DFT results

Within ωB97X-D3(BJ), gaseous GaI (name: gallium monoiodide) is found to have a Ga–I interatomic distance of 2.543 Å.